Calculated properties

We ran RPBE on r²SCAN+rVV10 geometries on a ferroelectric Pca2_1 Hf0.5Zr0.5O2(001) film sandwiched between Ta-terminated TaN(111) electrodes under short-circuit conditions (8 cation planes thick, ordered alloy, rock-salt TaN strained to fit the film, abrupt single-domain model, polarization counted from cubic fluorite, with 1 O added for each outermost cation at its top interface, polarized away from the top interface) (remark: the same calculation in HSE06 missed its lab check) and found that its Schottky barrier for electrons Φ_Bn (P away from the contact) is 0.74 eV, its n-type Schottky barrier with polarisation pointing towards the interface is 1.62 eV, its hole Schottky barrier height with polarization pointing away from the interface is 3.44 eV and its hole SBH at the interface on the head side of the polarization vector is 2.56 eV.

We ran r²SCAN on HSE06 geometries on Na_Al in AlN (charge +2, spin 1, about C3v symmetry, nucleus: Al with 4 N at 1.86 to 1.89 Å, 1.89 Å from the atom with the most spin, mean of 6 alike) (remark: the ground state is unsure; may be spin-contaminated) and found that its aluminum-27 nuclear quadrupole coupling eQV_zz/h is 4.22 MHz and its net unpaired spin inside the atomic Voronoi polyhedron is -0.004 electrons.

When an O atom (bonded to 3 Ga; 3.80 Å from the defect) at an O vacancy holding one H (charge +1; as H on metal; the missing O was bonded to 3 Ga; nearest metals Ga at 2.0 Å, Ga at 2.1 Å, Ga at 2.2 Å, In at 3.5 Å and In at 3.7 Å) in non-crystalline In-Ga oxide of metal composition In:Ga = 1:5 is calculated with HSE06 on r²SCAN geometries (remark: such values missed their lab check; a learned potential made the glass), the oxygen-17 quadrupolar coupling C_Q is 6.21 MHz.

When Al0.75Sc0.25N in the flat-layer P6_3/mmc-type hexagonal structure (planarity imposed), with Mg on 2.08% and Hf on 2.08% of cation sites (stress-free, one quasi-random Al34Sc12HfMgN48 cell) is calculated with LDA (remark: not checked against measurements), the a lattice parameter is 3.387 Å and the c lattice parameter is 4.224 Å.

We ran r²SCAN+rVV10 on the band of the symmetric C-H stretch of CH3 bonded to N (one mode per cell) at the reacting site after the step O-H* + (O)2Hf(NEtMe)2* → (O)3Hf(NEtMe)* + HNEtMe (earlier: Hf(NEtMe)4 binds at O-H and loses NEtMe as HNEtMe, then the grafted group loses NEtMe as HNEtMe to another O-H) on amorphous SiO2 with 4.1 OH per nm² (1.5 nm² cell) (remark: such values missed their lab check in r2SCAN+rVV10; one small patch, and a learned potential made the glass; the product may have lower forms) and found that its harmonic wavenumber is 2974 1/cm, its Morse estimate of the anharmonic vibrational wave number is 2839 1/cm and its harmonic frequency with H replaced by D is 2135 1/cm.

We ran rev-vdW-DF2 on a bilayer of GaSe-type Ga2SSe (Se-Ga-Ga-S from the bottom) on GaS in AbbA CbbC stacking (sites lettered from the bottom, anions in capitals, strained to a common lattice) (remark: not checked against measurements; sensitive to the choice of valence shells) and found that its ΔE relative to AbbA BaaB stacking is 0.58 meV per unit cell and its interlayer distance between facing atomic planes is 3.181 Å.

We ran HSE06 on the (Ti_Hf + Zr_Hf) complex in o-HfO2 [No. 29] (charge +1, spin 1/2, about C1 symmetry, nucleus: Hf with 7 O at 2.02 to 2.22 Å, 3.16 Å from the atom with the most spin) (remark: hardly checked against measurements for such a metal; a lower, rearranged state exists; the electron may be partly the host's own; the isotropic part lacks core polarization) and found that its ¹⁷⁷Hf HFC principal value A_ii (lowest in magnitude) is -4.13 MHz, its ¹⁷⁷Hf principal hyperfine coupling constant (middle by magnitude) is -4.54 MHz and its ¹⁷⁷Hf A-tensor eigenvalue of largest magnitude is -4.79 MHz.

We ran r²SCAN+rVV10 on an I atom (bonded to Si, and to Zr of the surface; accepting 2 H bonds from O) of intact adsorbed SiH2I2 on OH-terminated m-ZrO2(-111) (4.5 bridging OH nm⁻²) (coverage 0.75 per nm²) (remark: at best metastable, as a reacted form is lower; a bond of the surface opens) and found that its length of the I–Si bond is 2.80 Å, its distance from adsorbate I to the bonded surface Zr atom is 3.25 Å, its minimum H-to-acceptor distance in H-bonds accepted from oxygen donors is 2.59 Å and its height z (z = 0 at the top heavy atom of the adsorbate-free surface) is 1.5 Å.

When the reaction Mn(C2H5)* + Cl* → Mn vacancy + MnCl(C2H5)(g) at a top Mn atom (originally bonded to 5 Cl) on MnCl2(10-14) (1.58 nm² cell) is calculated with r²SCAN+rVV10 (remark: not checked against measurements), the E_des(etch product) is 2.28 eV.

We ran HSE06 on interstitial oxygen near the interface between amorphous HfO2 and the underlying amorphous InGaZnO4 (0.8 Å into the amorphous InGaZnO4 from interface 2, bonded to 1 Hf + 1 In + 1 O at charge +1, bonded to 1 Ga + 2 Hf at charge -2) (remark: one site in one model; this method missed its lab check; includes rebonding) and found that its ε_vert(+1→0) − E_VBM(a-InGaZnO4) is 3.29 eV, its relaxation energy after the vertical transition from charge +1 to 0 is 1.67 eV and its ΔQ = (Σ m_i ΔR_i²)^½ between charge states +1 and 0 is 6.3 amu^½ Å.

When Si–N bond cleavage in the silicon nitride cluster model Si(NH2)F2-NHSiH3 by HF with H3PO4 in aqueous solution (3 further explicit waters, etchant at 1 mol/L, its parts already together, associative path) is calculated with ωB97M-V/SMD//B3LYP-D4 (remark: this method missed its lab check; no saddle was found, so a constrained structure stands in for it; in ωB97M-V/SMD it lies below a neighboring minimum, so is no barrier from that side), the Gibbs free energy change at 25 °C on going from the separated reactants to transition state 4 (breaking of the Si-O bond) is -24.4 kJ mol⁻¹.

We ran r²SCAN on HSE06 geometries on Ir_Ti in rutile TiO2 (charge +3, spin 1, about D2h symmetry, nucleus: O with 1 Ir at 1.89 Å and 2 Ti at 2.10 Å, 1.89 Å from the atom with the most spin, mean of 2 alike) (remark: the ground state is unsure; in a test radical the isotropic part was over 25% off the all-electron value) and found that its a_iso(¹⁷O) is 3.71 MHz and its axial component of the ¹⁷O hyperfine tensor, (A∥ − A_iso)/2 is 9.20 MHz.

When the gas-phase dissociative electron attachment e⁻ + Pd(OH)(dmap) → Pd(dmap) + OH⁻ (dmap: 1-dimethylamino-2-propoxo) is calculated with ωB97M-V//ωB97X-D3(BJ) (remark: not checked against measurements), the thermochemical onset at 0 K is 1.14 eV.

We ran RPBE ΔSCF on r²SCAN+rVV10 geometries on a C atom (bonded to 3 H and O) of intact adsorbed SiMe3(OMe) on uncovered, distorted (100) face of TaN in its cubic phase (coverage 0.65 per nm²) (remark: its lab check passed, but had no case like this; the thin slab distorts; the surface is metastable, as it has a lower form; the slab is probably too thin, so it may be 0.4 eV off; at best metastable, as a reacted form is lower) and found that its E_B(C 1s) (E_F = 0, calibrated to one experimental line) is 287.44 eV.

When the (Be_Al + O_As) complex in AlAs (charge 0, C3v symmetry) is calculated with PBEsol at r²SCAN's lattice, the O–Al separation averaged over 3 neighbours of the defect's oxygen atom (64-site supercell, single-k-point sampling) is 1.925 Å and the Be–As separation averaged over 3 neighbours of the defect's beryllium atom (64-site supercell, single-k-point sampling) is 2.207 Å.

We ran PW6B95-D3(BJ)//ωB97X-D3(BJ) on the initial complex formed between SnCl2 and PH3 in the gas phase before protolytic cleavage to Sn(PH2)Cl and HCl (singlet) (remark: not checked against measurements) and found that its 298 K enthalpy referenced to the isolated reactants is -41.4 kJ mol⁻¹.

We ran r²SCAN with half a core hole on an O atom (neighbours Ga at 1.90 Å (which has 5 O), Zn at 1.99 Å (4 O), Zn at 2.03 Å (4 O), In at 2.61 Å (6 O)) in amorphous In-Ga-Zn oxide (In:Ga:Zn = 2:1:3) (defect-free, quenched sample 1, 1 eV broadening, energy scale calibrated to ZnO's measured peak) (remark: not checked against measurements; a learned potential made the glass) and found that its maximum cross-section σ_max of the 1st of 3 O K-edge absorption peaks is 1.25 Mb, its cross section at the 2nd of 3 maxima in the O K-edge NEXAFS is 1.01 Mb and its maximum cross-section of the 3rd of 3 peaks in the O K-edge absorption spectrum is 0.46 Mb.

We ran LAK on r²SCAN geometries on an O atom (bonded to 1 In, 1 Ga and 1 Zn; 3.86 Å from the defect) at an O vacancy holding one H (charge +1; as H on metal; the missing O was bonded to 1 In and 2 Ga; nearest metals Ga at 2.0 Å, In at 2.1 Å, Ga at 2.2 Å, Ga at 3.1 Å and In at 3.6 Å) in In-Ga-Zn oxide (amorphous, 1:4:1 metal atomic ratio) (remark: such values missed their lab check; a learned potential made the glass) and found that its oxygen-17 quadrupolar coupling C_Q is 4.79 MHz.

We ran r²SCAN on a Zn atom (bonded to 4 O at 1.91 to 2.16 Å) (the lower in coupling of 2 such) in non-crystalline Ga-Zn oxide of metal composition Ga:Zn = 1:5 (defect-free, quenched sample 6) (remark: such values missed their lab check; a learned potential made the glass) and found that its QCC C_Q for Zn-67 is -32.8 MHz and its asymmetry η_Q of the quadrupole coupling tensor is 0.45.

We ran HSE06 on the (O_P + S_P) complex in GaP (charge +1, spin 1/2, about Cs symmetry, nucleus: P with 4 Ga at 2.34 to 2.37 Å, 6.03 Å from the atom with the most spin) (remark: this charge is never the stable one) and found that its net unpaired spin inside the atomic Voronoi polyhedron is 0.011 electrons, its local s-channel spin population (PAW-sphere projection) is 0.001 electrons and its p-orbital spin population in the atom's PAW sphere is 0.006 electrons.

When N-covered (15.3 per nm²) rearranged C54-TiSi2(001), starting from the bare surface (1.57 nm² cell) is calculated with r²SCAN+rVV10 (remark: a rebuilt layer, which a real surface needn't reach; from a provisional projection), the avg. ICOHP(Ti–Si) before modification (intact back bonds, lifted surface Ti bound to 4 added N) is -2.40 eV and the mean post-modification ICOHP of the unbroken back bonds to silicon for a lifted surface titanium atom bonded to 4 of the added nitrogen atoms is -0.49 eV.

When an extra Ni atom in hydrogenated amorphous silicon carbide (SiC:H) with 42% H (mean over cells' lowest sites) is calculated with PBEsol on r²SCAN geometries (remark: not checked against measurements; the glass is a bond-switching model; inside a band), the (+2/0) transition level above the valence band is -0.04 eV.

We ran PBEsol on the P21/c monoclinic phase of Hf0.75Zr0.25O2 with Al dopants at 6.25% of cation sites and charge-neutralizing O vacancies at 1.56% of sites (stress-free, one quasi-random Hf23Zr7Al2O63 cell) (remark: not checked against measurements) and found that its relative energy with respect to the ferroelectric Pca2_1 phase is -54.7 meV per formula unit.

When the reaction Ti-O + NH3 → Ti-NH2 + H-O of one molecule with one Ti-O bond in TiSi2O6 in the amorphous state (at one 1.93 Å bond picked as typical, with the attacked Ti bonded to 5 O, and the leaving O to 3 Ti at angles of 92° and 128° to the bond) is calculated with r²SCAN on r²SCAN+rVV10 geometries (remark: barely checked against measurements; a learned potential made the glass; other bonds change too; probably about 0.2 eV too low, to judge by coupled cluster on molecules; the search is unsure in glasses with a metal), the E(TS) − E(free molecule) − E(empty glass) is 1.22 eV.

When Se-site-doped ZnSe (F-43m) with 6.9×10²⁰ As atoms per cm³ (3.12% of that sublattice) (periodic array of neutral dopants, at the undoped r2SCAN lattice, no spin-orbit coupling) is calculated with TASK on r²SCAN geometries (remark: not checked against measurements), the doping-induced shift of the lowest level of the split valence band edge (minority spin) is -0.373 eV, the spectral weight of the lowest VBM-derived level (minority spin) is 22 %, the doping-induced energy shift of the second-lowest VBM sublevel, minority spin is 0.214 eV and the minority-spin spectral weight of the second-lowest level of the split valence band edge is 77 %.

We ran r²SCAN+rVV10 + transition-state theory with a kT/h prefactor on an O vacancy near the interface of GeO2 on Ge(001) (2.1 Å into the amorphous GeO2 from interface 1, total charge 0, reaction: Ge-Ge + HF → Ge-F + H-Ge) (remark: one path at one site in one model; not checked against measurements) and found that its zero-point-corrected log10 of the reverse reaction rate in s⁻¹ at 125 °C is -5.9 and its zero-point-corrected log10 of the reverse reaction rate in s⁻¹ at 400 °C is 2.0.

When aqueous Y-O scission with H3PO4 as the etching species (Y(OH)F(H2O)-OY(OH)2(H2O) cluster for Y2O3) (3 further explicit waters, etchant at 1 mol/L, a path on which the metal first binds the new group) is calculated with B3LYP-D4/C-PCM (remark: this method missed its lab check; the vibrations don't confirm a saddle; the metal has fewer neighbors than in many solids, so may react far more easily than its film; the metal may hold too few waters; ωB97M-V's barriers on metals are below measured ones; forms with a further bridge, which can be much lower, were left out), the Gibbs energy change at 25 °C on going from the structure at the foot of the ωB97M-V barrier to the one at its top is 37.7 kJ mol⁻¹.

When Hf(N(CH3)2)3(NH3)Cp adsorbed on Hf/N-terminated HfN(100) is calculated with RPBE//rev-vdW-DF2 (remark: the same calculation in rev-vdW-DF2 missed its lab check; some starts fell apart, so it may be short-lived), the formation energy relative to Hf(s), CH4(g), NH3(g) and H2(g) is 12.05 eV.

When an excess carbon atom in a-WN (in one cell, at the most stable site, with nearby atoms W 2.05, W 2.07, W 2.09, W 2.16, W 2.22 Å away) is calculated with r²SCAN (remark: a most stable site has a host atom moved to another place, and a lower one may have been missed; a learned potential made the glass), the atoms-in-molecules (AIM) net charge on the C atom is -1.53 e, the estimated partial volume per C atom is 3.8 Å^3 and the maximum atomic displacement in the host (occurring for N) is 2.93 Å.

We ran PBEsol on randomly placed Cu atoms on Al sites in Cu2Al3 [P-3m1] (6.0 per 100 lattice sites, or 10% of the Al sites) and found that its r.m.s. atomic displacement √⟨u²⟩ relative to the lattice sites is 0.10 Å and its maximum principal strain relative to the perfect crystal at equal volume, in any cell, ±2 percentage points is 0.7 %.

We ran r²SCAN+rVV10//rev-vdW-DF2 on the reaction Sc(Me-amd)Cp2* → Sc(Me-amd)(Cp)* + (Cp)* on Al/Sc-terminated Al3Sc(111) precovered with 6.9 H per nm² (2.03 nm² cell, Me-amd: N,N'-dimethylacetamidinate) (remark: the same calculation in rev-vdW-DF2 missed its lab check on clean surfaces' barriers; the search may have missed a lower arrangement of the layer; the barrier may be far too high, as the top wasn't joined to the reactant; no saddle, as the path falls straight to the products) and found that its E_max(proposed path) − E(adsorbed reactant) is 0.78 eV.

We ran HSE06 on r²SCAN geometries on an extra W atom in amorphous Si4O5N2 (charge +1, mean over cells) (remark: not checked against measurements; a learned potential made the glass) and found that its energy barrier to migrate 10 Å from the most stable site is 3.56 eV.